Computed values

crystal  case  method  remark  result
surface reaction TiI4(ads) + H(ads) → TiI3(ads) + HI(ads) on Si-terminated TiSi(210) (lattice parameters b < c < a)  -  r2SCAN+rVV10//rev-vdW-DF2  the same calculation in rev-vdW-DF2 missed its lab check; probably too high; no saddle, and the path may rise further  energy of the proposed path's top above the separately adsorbed reactants 1.99 eV
the aqueous cleavage of the Al-N bond of Al(OH)2(H2O)-NHAl(OH)2(H2O) (a cluster model of AlN) by H2SO4  3 further explicit waters, etchant at 1 mol/L, its parts already together, a path on which the metal first binds the new group  LC-ωPBE-D3(BJ)/SMD//B3LYP-D4  this method missed its lab check; the change with temperature is unreliable; the metal has fewer neighbors than in many solids, so may react far more easily than its film; the metal may hold too few waters; ωB97M-V's barriers on metals are below measured ones; forms with a further bridge, which can be much lower, were left out  log10 of the Eyring rate per bond in s⁻¹ (80 °C, 1 mol/L of preassociated etchant) -0.6; log10 of the Eyring rate per bond in s⁻¹ (160 °C, 1 mol/L of preassociated etchant) 2.2